DFT results

With HSE06@PBE, we obtain for Ge$_{3}$Si$_{3}$N$_{8}$ (P$\bar{6}$, hexagonal) ((0001) plane strained biaxially by +1.5%, remaining dimensions unchanged) a calculated smallest direct gap of 4.094 eV.